DFT results

polar orthorhombic (Pca21) HfO2 with Ca on 3.12% of the cation sites and Mo on 3.12% of the cation sites, fully relaxed, one Hf30CaMoO64 special quasirandom structure (SQS), single-domain, x_1 along the long axis and x_3 along P, with P referenced to fluorite by DFT-HSE06 (remark: not checked against measurements) -> elastic stiffness C11 302 GPa, elastic stiffness C22 394 GPa, elastic stiffness C33 388 GPa, elastic stiffness C23 121 GPa, elastic stiffness C13 79 GPa, elastic stiffness C12 111 GPa
wurtzite ZnO with 8.33% of the anions replaced by S, variable-cell relaxation to zero stress, Zn48O44S4 supercell, single-domain state by r²SCAN+rVV10 (remark: not checked against measurements) -> elastic stiffness C11 199 GPa, elastic stiffness C12 122 GPa, elastic stiffness C13 110 GPa, elastic stiffness C33 218 GPa, elastic stiffness C44 36 GPa